DFT results

PBEsol on r²SCAN geometries run on tetragonal Nb4N3 [I4/mmm, no. 139], Y dissolved, chemical-potential range limited by precipitation of the pure elements or by vacancies forming spontaneously, without other compounds as competing phases (remark: the same calculation in r2SCAN missed its lab check) finished: equilibrium activation energy for diffusion by the Nb vacancy mechanism, relative to its most stable site (Nb-rich limit) = 6.06 eV, activation energy for Nb-vacancy-mediated diffusion at equilibrium under N-rich conditions, referenced to the most stable site = 4.02 eV